When the reaction Ge2H6 → Ge2H5* + H* (with the H going to the surface's O) on amorphous HfO2 with 6.7×10¹⁴ OH/cm² (1.19 nm² cell) is calculated with HSE06-D3(BJ)//r²SCAN+rVV10 (remark: not checked against measurements; one patch of a glass that a learned potential made; other bonds change too), the reaction energy (from the separated reactants to the adsorbed products, with the surface annealed) is -0.56 eV.